Simulation summary

When ZrCr2CP (space group Cmcm, No. 63) is calculated with r2SCAN + spin-orbit coupling, the MCA constant is 0.011 MJ/m³ and the magnetocrystalline anisotropy energy is 0.0021 meV per magnetic atom. We ran r2SCAN+U on FrMn2F6 (space group Imma, No. 74) and found that its formation enthalpy is -2.96 eV per atom.